## GaCo2Zr5 [I4/mcm], Li incorporated on the Ga sublattice (Li_{Ga}), 1 in 4
r2SCAN results
density of states within about 0.4 eV of the Fermi level: 1.003 states/eV per atom

## HfPbO3 [C2/m], (110) slab, 3.7 Å film
r2SCAN results
surface energy: 0.50 J/m²

## NiFe2As [I-4], (110) slab, 12.9 Å film
PBEsol results
mean distance to the nearest neighbour: 2.304 Å
distance between the film's outermost nuclei: 11.14 Å
shortest distance between two atoms: 2.244 Å

## GaCo2Fe [Fm-3m], Na incorporated on the Fe sublattice (Na_{Fe}), 1 in 8
PBEsol results
lattice constant a: 5.653 Å
mean distance from the doped site to its 8 nearest neighbours: 2.545 Å
change in volume per atom: 0.880 %

## Cu7Pd2 [P-31m], (10-10) slab, 7.8 Å film
PBEsol results
computed band gap: 0.00 eV

## Sn2Si5CGe6 [P1], neutral vacancy on the Ge sublattice (V_{Ge}) (site 2 of 6), 28-atom cell, from the pure elements
r2SCAN results
formation energy: 1.50 eV

## Fe7Mn [I4/mmm]
PBEsol results
elastic constant C13: 182.4 GPa
elastic constant C33: 329.7 GPa
elastic constant C44: 154.0 GPa
largest spin moment on one atom: 2.301 μB
Poisson's ratio (Hill average): 0.292
longitudinal speed of sound in a polycrystal: 6.678 km/s

## ZnMgO2 [Pmc21], neutral vacancy on the Mg sublattice (V_{Mg}), 32-atom cell
r2SCAN results
net spin moment of the cell: 2 μB
largest spin moment on one atom: 0.344 μB

## Sc2Te [C2/m], (100) surface, 22.5 Å film
HSE06 results
remark: doubtful: it includes the strain energy of another functional's geometry
surface energy: 0.60 J/m²

## TiTa2Si6 [C222]
PET-MAD-S 1.6 (machine-learned potential) results
elastic Debye temperature: 569.3 K

## Ga5As3Sb2 [Cm], Ge substituting for Sb, 1 in 6
PET-MAD-S 1.6 (machine-learned potential) results
substitution energy: 0.48 eV

## Ag8Sc [I4/mmm], (110) slab, 18.3 Å film
HISS results
work function: 4.08 eV

## Mg2CdHgTe2Se2 [P1]
PET-OMAD-S (machine-learned potential) results
formation energy: -0.66 eV per atom

## Sr3SeS2 [P-3m1]
HSE06 results
hole mass (harmonic mean over directions): 0.557 m_e

## Al2NiO4 [I41/amd], vanadium incorporated on the Al sublattice, 1 in 8
LDA results
remark: doubtful: it includes the strain energy of another functional's geometry
substitution energy: 1.60 eV

## NbO2I [Pnma], two-dimensional crystal, 2 layers
r2SCAN+rVV10 results
cleavage energy: 0.25 J/m²